TiPd4Zn3 (space group P21/m)
functional: DFT (r2SCAN)
formation energy from the elements: -0.59 eV atom⁻¹

rhodium orthophosphate (space group Pnma, orthorhombic)
functional: DFT (r2SCAN)
net spin moment: 0.00 μB/atom